{"formula": "isolated neutral H–Al atom pair", "case": "lowest-energy electronic solution found, vs. two non-interacting atoms", "xc": "scalar-relativistic r2SCAN", "remark": "not checked against measurements", "two-body interaction energy at 0.25 Å separation [eV]": 216.4, "two-body interaction energy at 0.3 Å separation [eV]": 149.1, "two-body interaction energy at 0.35 Å separation [eV]": 108.4, "two-body interaction energy at 0.4 Å separation [eV]": 82.28, "two-body interaction energy at 0.45 Å separation [eV]": 64.40, "two-body interaction energy at 0.5 Å separation [eV]": 51.37}
{"formula": "isolated neutral As–Ag atom pair", "case": "lowest-energy electronic solution found, vs. two non-interacting atoms", "xc": "scalar-relativistic CCSD(T)", "remark": "not checked against measurements", "two-body interaction energy at 0.8 Å separation [eV]": 449.5, "two-body interaction energy at 0.9 Å separation [eV]": 282.7, "two-body interaction energy at 1 Å separation [eV]": 175.2, "two-body interaction energy at 1.1 Å separation [eV]": 108.1, "two-body interaction energy at 1.2 Å separation [eV]": 67.08, "two-body interaction energy at 1.3 Å separation [eV]": 41.82}
{"formula": "isolated neutral Se–Te atom pair", "case": "lowest-energy electronic solution found, vs. two non-interacting atoms", "xc": "scalar-relativistic Hartree-Fock", "remark": "not checked against measurements", "two-body interaction energy at 0.7 Å separation [eV]": 881.6, "two-body interaction energy at 0.8 Å separation [eV]": 538.3, "two-body interaction energy at 0.9 Å separation [eV]": 331.6, "two-body interaction energy at 1 Å separation [eV]": 210.6, "two-body interaction energy at 1.1 Å separation [eV]": 138.1, "two-body interaction energy at 1.2 Å separation [eV]": 92.50}
{"formula": "isolated neutral Cu–Rb atom pair", "case": "lowest-energy electronic solution found, vs. two non-interacting atoms", "xc": "scalar-relativistic LDA", "remark": "not checked against measurements", "two-body interaction energy at 0.25 Å separation [eV]": 10862.3, "two-body interaction energy at 0.3 Å separation [eV]": 7093.3, "two-body interaction energy at 0.35 Å separation [eV]": 4702.7, "two-body interaction energy at 0.4 Å separation [eV]": 3268.1, "two-body interaction energy at 0.45 Å separation [eV]": 2345.0, "two-body interaction energy at 0.5 Å separation [eV]": 1706.7}